Within PBE0, LiC (Immm) (-0.8% biaxial strain in the (001) plane) is found to have a computed band gap of 5.24 eV.